Simulation summary

Within HISS, the N_O defect in a-In-Ga-O (In/Ga = 1/1) (at an O site originally bonded to Ga at 1.81 Å, In at 2.05 Å, In at 2.21 Å) (remark: a learned potential made the glass; not checked against measurements, and a related check on crystals missed; one site in one model) is found to have an O-vacancy filling reaction energy vs. ½N2 (q_empty = 0, q_filled = -1, E_F at CBM, favorable below zero) of 0.55 eV and an O-vacancy filling reaction energy vs. ½N2 (q_empty = +2, q_filled = -1, E_F at CBM, favorable below zero) of -0.12 eV. the N_O defect in a-In-Ga-O (In/Ga = 2/1) (at an O site originally bonded to Ga at 1.90 Å, In at 2.03 Å, In at 2.18 Å) was studied in HISS (remark: a learned potential made the glass; not checked against measurements, and a related check on crystals missed; one site in one model), where its O-vacancy filling reaction energy vs. ½N2 (q_empty = 0, q_filled = -1, E_F at CBM, favorable below zero) equals 0.98 eV and its O-vacancy filling reaction energy vs. ½N2 (q_empty = +2, q_filled = -1, E_F at CBM, favorable below zero) equals 0.76 eV. N on O's site in amorphous InGaZnO4 of low density (4.75 g/cm³) (at an O site originally bonded to Zn at 2.06 Å, In at 2.07 Å, In at 2.09 Å) was studied in DFT (r2SCAN) (remark: a learned potential made the glass; not checked against measurements, and a related check on crystals missed; one site in one model), where its O-vacancy filling reaction energy vs. ½N2 (q_empty = 0, q_filled = -1, E_F at CBM, favorable below zero) equals 1.22 eV and its O-vacancy filling reaction energy vs. ½N2 (q_empty = +2, q_filled = -1, E_F at CBM, favorable below zero) equals 0.59 eV. Within DD-PBE0, the F_O defect in a-In-Ga-O (In/Ga = 3/1) (at an O site originally bonded to Ga at 1.91 Å, In at 2.20 Å, In at 2.21 Å, In at 2.33 Å) (remark: a learned potential made the glass; not checked against measurements; one site in one model) is found to have an O-vacancy filling reaction energy vs. ½F2 (q_empty = 0, q_filled = +1, E_F at CBM, favorable below zero) of -4.45 eV and an O-vacancy filling reaction energy vs. ½F2 (q_empty = +2, q_filled = +1, E_F at CBM, favorable below zero) of -4.12 eV.